- gaseous Co(CO)2(NO), name: dicarbonyl(nitrosyl)cobalt: r2SCAN-D4//ωB97X-D3(BJ) (remark: not checked against measurements) ionization energy (adiabatic) 8.10 eV, E(neutral) − E(anion) with both at the neutral equilibrium geometry 1.58 eV, adiabatic electron affinity (AEA) 2.05 eV, anion VDE 2.44 eV